First-principles data

We ran r2SCAN+rVV10 with HSE06 band edges on Pm-3m KZnF3(110) on Fd-3m Ge(110), fit 2 and found that its valence offset (film less substrate) is -4.71 eV and its conduction offset (film less substrate) is 0.993 eV.
We ran r2SCAN+rVV10 with HSE06 band edges on CuAlO2(01-12) [R-3m] on Zn2SnO4(010) [Imma] [spinel (110)] and found that its valence offset (film less substrate) is 1.18 eV and its conduction offset (film less substrate) is 1.86 eV.
We ran r2SCAN+rVV10 with HSE06 band edges on Ga2O3(100) [C2/m] on GeO2(100) [P4_2/mnm], fit 2 and found that its valence offset (film less substrate) is 1.26 eV and its conduction offset (film less substrate) is 1.68 eV.
We ran r2SCAN+rVV10 with HSE06 band edges on Li2S(111) [Fm-3m] on Ta3N5(001) [Cmcm] and found that its valence offset (film less substrate) is -0.780 eV and its conduction offset (film less substrate) is 1.31 eV.
We ran r2SCAN+rVV10 with HSE06 band edges on NiO(100) [Fm-3m] on CuCrO2(1-102) [R-3m] and found that its valence offset (film less substrate) is -1.01 eV and its conduction offset (film less substrate) is 0.362 eV.
When HgCdO2(11-1) [C2/m] on Ca2V2O7(001) [P-1] is calculated with r2SCAN+rVV10 with HSE06 band edges, the valence offset (film less substrate) is 0.989 eV and the conduction offset (film less substrate) is -1.67 eV.
When C2221 Y3TaO7(100) on I-42d CuAlS2(110) is calculated with r2SCAN+rVV10 with HSE06 band edges, the valence offset (film less substrate) is -1.29 eV and the conduction offset (film less substrate) is 0.644 eV.
When Cu2O(111) [Pn-3m] on Na2PtO2(011) [Immm] is calculated with r2SCAN+rVV10 with HSE06 band edges, the valence offset (film less substrate) is 0.0468 eV and the conduction offset (film less substrate) is -1.19 eV.
We ran r2SCAN+rVV10 with HSE06 band edges on NaCl(100) [Fm-3m] on Bi2SiO5(100) [Cmc2_1] and found that its valence offset (film less substrate) is -0.565 eV and its conduction offset (film less substrate) is 2.38 eV.
We ran r2SCAN+rVV10 with HSE06 band edges on K2SnCl6(111) [Fm-3m] on Ba4Ta2O9(0001) [P6_3/m] and found that its valence offset (film less substrate) is -2.63 eV and its conduction offset (film less substrate) is -4.54 eV.
When NaCl(100) [Fm-3m] on LaSF(001) [P4/nmm], fit 2 is calculated with r2SCAN+rVV10 with HSE06 band edges, the valence offset (film less substrate) is -0.971 eV and the conduction offset (film less substrate) is 3.36 eV.
We ran r2SCAN+rVV10 with HSE06 band edges on Li3Sb(100) [Fm-3m] on MgTe2(100) [Pa-3] and found that its valence offset (film less substrate) is 0.949 eV and its conduction offset (film less substrate) is 0.235 eV.
When ZnF2(110) [P4_2/mnm] on Lu2SiO5(10-1) [C2/c] is calculated with r2SCAN+rVV10 with HSE06 band edges, the valence offset (film less substrate) is -1.29 eV and the conduction offset (film less substrate) is -1.65 eV.
When CdF2(110) [Fm-3m] on CuBSe2(101) [I-42d], fit 2 is calculated with r2SCAN+rVV10 with HSE06 band edges, the valence offset (film less substrate) is -4.03 eV and the conduction offset (film less substrate) is -1.15 eV.
We ran r2SCAN+rVV10 with HSE06 band edges on SrZnO2(001) [Pnma] on Ge(111) [Fd-3m] and found that its valence offset (film less substrate) is -3.27 eV and its conduction offset (film less substrate) is -0.0816 eV.
Measurements on the interface of AlN with MgO find a valence band offset of 0.2 eV (AlN's edge is the higher, film, XPS) and a conduction band offset of 1.5 eV (MgO's edge is the higher, film, XPS). We ran r2SCAN+rVV10 with HSE06 band edges on MgO(100) [Fm-3m] on AlN(10-10) [P6_3mc] and found that its valence offset (film less substrate) is -1.10 eV and its conduction offset (film less substrate) is -0.0528 eV.
When BaAl2O4(0001) [P6_322] on ScAlO3(110) [Pnma] is calculated with r2SCAN+rVV10 with HSE06 band edges, the valence offset (film less substrate) is -0.631 eV and the conduction offset (film less substrate) is -1.53 eV.
When P-3m1 MgCl2(0001) on Imma Zn2SnO4(101) [spinel (111)] is calculated with r2SCAN+rVV10 with HSE06 band edges, the valence offset (film less substrate) is -3.50 eV and the conduction offset (film less substrate) is 0.690 eV.
When Fm-3m KBr(100) on R-3m Ba2NF(10-14) is calculated with r2SCAN+rVV10 with HSE06 band edges, the valence offset (film less substrate) is -3.98 eV and the conduction offset (film less substrate) is -0.302 eV.
We ran r2SCAN+rVV10 with HSE06 band edges on TeO3(01-12) [R-3c] on InTaO4(010) [P2/c] and found that its valence offset (film less substrate) is -0.945 eV and its conduction offset (film less substrate) is -3.16 eV.
We ran r2SCAN+rVV10 with HSE06 band edges on PbClF(001) [P4/nmm] on InSe(0001) [P6_3/mmc] and found that its valence offset (film less substrate) is -2.44 eV and its conduction offset (film less substrate) is 0.722 eV.
When BiGaO3(010) [Pcca] on InGaN2(010) [Pmc2_1] [wurtzite (10-10)] is calculated with r2SCAN+rVV10 with HSE06 band edges, the valence offset (film less substrate) is -0.627 eV and the conduction offset (film less substrate) is 0.719 eV.
When LaSb5O12(10-11) [R-3m] on InSe(0001) [P6_3/mmc] is calculated with r2SCAN+rVV10 with HSE06 band edges, the valence offset (film less substrate) is -2.43 eV and the conduction offset (film less substrate) is 1.15 eV.
When SrO(100) [Fm-3m] on CaMg2As2(0001) [P-3m1], fit 2 is calculated with r2SCAN+rVV10 with HSE06 band edges, the valence offset (film less substrate) is -3.31 eV and the conduction offset (film less substrate) is -0.377 eV.